We ran LDA (VWN) on MoFeGa2Ge2 (P-4m2) and found that its net magnetic moment μ is 0.36 Bohr magnetons per atom.